Computed values

crystal & case & theory & remark & initial-state In 1s binding-energy shift (relative to its element's mean in the defect-free film) [eV] & initial-state In 1s binding-energy shift (relative to the same atom without the defect) [eV] \\
\hline
amorphous 3:1:1 indium-gallium-zinc oxide & In atom (with a share of the trapped electrons; neighbours O at 2.09, 2.10 and 2.11 Å; nearest metal In at 2.74 Å; 1.82 Å from the defect) at an O vacancy (charge 0; the missing O was bonded to 3 In and 1 Zn; nearest metals In at 1.8 Å, In at 2.1 Å, Zn at 2.4 Å, In at 2.4 Å and Ga at 2.9 Å) & r²SCAN & not checked against measurements; a learned potential made the glass; with the core hole its sign may differ & 0.45 & 0.72 \\
In-Ga-O in the amorphous phase (In:Ga at. ratio 2:1) & In atom (bonded to 6 O; 2.55 Å from the defect) at interstitial H (charge +1; as a hydroxyl; nearest metals In at 2.3 Å, In at 2.5 Å, In at 2.8 Å, In at 2.8 Å and In at 2.8 Å) & r²SCAN & not checked against measurements; a learned potential made the glass; without the cell's charged background, about 0.2 eV higher per unit of positive charge; with the core hole its sign may differ & -0.08 & -0.04 \\
amorphous In-Zn oxide (In:Zn = 2:1) & In atom (neighbours O at 2.10, 2.20, 2.25, 2.27 and 2.42 Å; H at 1.80 Å; nearest metal In at 3.02 Å; 1.8 Å from the defect) at interstitial H (charge -1; as H on metal; nearest metals In at 1.8 Å, In at 1.9 Å, Zn at 2.9 Å, In at 3.0 Å and In at 3.2 Å) & r²SCAN & not checked against measurements; a learned potential made the glass; usually not the lowest form at this charge; without the cell's charged background, about 0.2 eV higher per unit of positive charge; with the core hole its sign may differ & 0.34 & -0.02 \\
amorphous 4:1:1 indium-gallium-zinc oxide & In atom (bonded to 5 O; to 6 O without the defect; 2.55 Å from the defect) at an O vacancy (charge +2; the missing O was bonded to 3 In and 2 Zn; nearest metals In at 2.3 Å, Zn at 2.5 Å, In at 2.5 Å, Zn at 2.5 Å and In at 2.6 Å) & r²SCAN & not checked against measurements; a learned potential made the glass; includes a lasting rearrangement of the glass; without the cell's charged background, about 0.2 eV higher per unit of positive charge; with the core hole its sign may differ & 0.48 & 0.49 \\
amorphous 2:3:1 indium-gallium-zinc oxide & In atom (bonded to 4 O; to 5 O without the defect; 2.81 Å from the defect) at an O vacancy holding one H (charge +1; as H on metal; the missing O was bonded to 2 In and 2 Ga; nearest metals Ga at 1.9 Å, Ga at 2.4 Å, In at 2.4 Å, In at 2.8 Å and In at 3.4 Å) & r²SCAN & not checked against measurements; a learned potential made the glass; without the cell's charged background, about 0.2 eV higher per unit of positive charge; with the core hole its sign may differ & 0.63 & 0.52 \\
amorphous In2O3 & In atom (bonded to 6 O; 2.25 Å from the defect) at an O vacancy holding one H (charge +1; as H on metal; the missing O was bonded to 4 In; nearest metals In at 1.9 Å, In at 2.2 Å, In at 2.2 Å, In at 2.7 Å and In at 3.4 Å) & r²SCAN & not checked against measurements; a learned potential made the glass; without the cell's charged background, about 0.2 eV higher per unit of positive charge; with the core hole its sign may differ & 0.48 & 0.16 \\
amorphous In-Ga-Zn oxide (In:Ga:Zn = 10:1:1) & In atom (with a share of the trapped electrons; neighbours O at 2.09, 2.16, 2.33 and 2.50 Å; nearest metal In at 2.88 Å; 5.89 Å from the defect) at interstitial H (charge -1; as a hydroxyl; nearest metals In at 2.4 Å, In at 2.7 Å, In at 2.8 Å, Ga at 2.9 Å and In at 3.4 Å) & r²SCAN & not checked against measurements; a learned potential made the glass; the structure isn't a minimum in HSE06; it may ionize in a larger cell; metals trap two of the electrons, and in HSE06 such forms are almost never as stable as charge +1; includes a lasting rearrangement of the glass; without the cell's charged background, about 0.2 eV higher per unit of positive charge; with the core hole its sign may differ & 0.10 & 0.10 \\
In-Zn-O in the amorphous phase (In:Zn at. ratio 1:3) & In atom (with a share of the trapped electrons; neighbours O at 2.11, 2.21, 2.30 and 2.38 Å; nearest metal Zn at 2.86 Å; 1.42 Å from the defect) at an O vacancy with one H 4.1 Å away (charge -1; as H on metal; the missing O was bonded to 1 In and 3 Zn; the metals nearest to the vacant site are In at 1.4 Å, Zn at 1.8 Å, Zn at 2.1 Å, Zn at 2.7 Å and Zn at 3.3 Å) & r²SCAN & not checked against measurements; a learned potential made the glass; it may ionize in a larger cell; metals trap two of the electrons, and in HSE06 such forms are almost never as stable as charge +1; without the cell's charged background, about 0.2 eV higher per unit of positive charge; with the core hole its sign may differ & 0.09 & 0.10 \\
amorphous 2:1:2 indium-gallium-zinc oxide & In atom (bonded to 6 O; 2.57 Å from the defect) at interstitial H (charge -1; as a hydroxyl; nearest metals In at 2.6 Å, In at 2.6 Å, Zn at 2.8 Å, In at 2.9 Å and Zn at 3.1 Å) & r²SCAN & not checked against measurements; a learned potential made the glass; it may ionize in a larger cell; metals trap two of the electrons, and in HSE06 such forms are almost never as stable as charge +1; without the cell's charged background, about 0.2 eV higher per unit of positive charge; with the core hole its sign may differ & -0.42 & -0.06 \\
amorphous In-Ga oxide (In:Ga = 3:1) & In atom (bonded to 5 O; 3.48 Å from the defect) at interstitial H (charge -1; as H on metal; nearest metals In at 1.8 Å, In at 2.1 Å, In at 2.8 Å, In at 2.9 Å and In at 3.5 Å) & r²SCAN & not checked against measurements; a learned potential made the glass; usually not the lowest form at this charge; without the cell's charged background, about 0.2 eV higher per unit of positive charge; with the core hole its sign may differ & -0.04 & 0.04 \\
In-Zn-O in the amorphous phase (In:Zn at. ratio 1:1) & In atom (with a share of the trapped electrons; neighbours O at 2.22, 2.27, 2.29 and 2.58 Å; H at 2.02 Å; nearest metal Zn at 2.79 Å; 1.53 Å from the defect) at an O vacancy with one H 2.3 Å away (charge -1; as H on metal; the missing O was bonded to 1 In and 3 Zn; the metals nearest to the vacant site are In at 1.5 Å, Zn at 1.7 Å, Zn at 1.9 Å, Zn at 2.4 Å and Zn at 3.4 Å) & r²SCAN & not checked against measurements; a learned potential made the glass; it may ionize in a larger cell; metals trap two of the electrons, and in HSE06 such forms are almost never as stable as charge +1; without the cell's charged background, about 0.2 eV higher per unit of positive charge; with the core hole its sign may differ & 0.63 & 0.57 \\
In-Zn-O in the amorphous phase (In:Zn at. ratio 1:5) & In atom (bonded to 5 O; 3.65 Å from the defect) at an O vacancy holding one H (charge +1; as H on metal; the missing O was bonded to 2 In and 2 Zn; nearest metals Zn at 1.9 Å, In at 2.2 Å, In at 2.4 Å, Zn at 2.7 Å and Zn at 3.6 Å) & r²SCAN & not checked against measurements; a learned potential made the glass; without the cell's charged background, about 0.2 eV higher per unit of positive charge; with the core hole its sign may differ & 0.28 & 0.01 \\
amorphous 3:2:1 indium-gallium-zinc oxide & In atom (bonded to 6 O; 3.50 Å from the defect) at an O vacancy (charge 0; the missing O was bonded to 2 In and 2 Ga; nearest metals Ga at 1.7 Å, Ga at 1.8 Å, In at 2.0 Å, In at 2.4 Å and In at 3.5 Å) & r²SCAN & not checked against measurements; a learned potential made the glass; includes a lasting rearrangement of the glass; with the core hole its sign may differ & -0.09 & 0.29 \\
amorphous In-Zn oxide (In:Zn = 5:1) & In atom (bonded to 5 O; to 6 O without the defect; 2.66 Å from the defect) at an O vacancy (charge +2; the missing O was bonded to 4 In; nearest metals In at 2.3 Å, In at 2.7 Å, In at 2.7 Å, In at 2.9 Å and In at 3.5 Å) & r²SCAN & not checked against measurements; a learned potential made the glass; includes a lasting rearrangement of the glass; without the cell's charged background, about 0.2 eV higher per unit of positive charge; with the core hole its sign may differ & -0.22 & 0.28 \\
amorphous In-Ga oxide (In:Ga = 1:2) & In atom (bonded to 7 O; 3.41 Å from the defect) at an O vacancy holding one H (charge +1; as H on metal; the missing O was bonded to 2 Ga; nearest metals Ga at 1.8 Å, Ga at 2.0 Å, Ga at 2.7 Å, In at 3.3 Å and In at 3.6 Å) & r²SCAN & not checked against measurements; a learned potential made the glass; without the cell's charged background, about 0.2 eV higher per unit of positive charge; with the core hole its sign may differ & -0.07 & 0.05 \\
low-density a-InGaZnO4 (ρ = 5.24 g/cm³) & In atom (bonded to 4 O; 2.64 Å from the defect) at an O vacancy holding two H (charge 0; as two H on metals; the missing O was bonded to 1 In, 1 Ga and 1 Zn; nearest metals Ga at 1.7 Å, Zn at 2.0 Å, In at 2.6 Å, Zn at 3.0 Å and In at 3.6 Å) & r²SCAN & not checked against measurements; a learned potential made the glass; includes a lasting rearrangement of the glass; with the core hole its sign may differ & 1.08 & 1.00 \\